First-principles data

When the bound B–vacancy pair, with the vacancy on the Pt site, in Al2Pt (Fm-3m, No. 225) (B at a site neighboring 8 Al) is calculated with r2SCAN meta-GGA, the nearest B–Al separation is 2.42 angstrom and the off-centre distance of boron from the closest ideal platinum site (vacated) is 0.00 angstrom.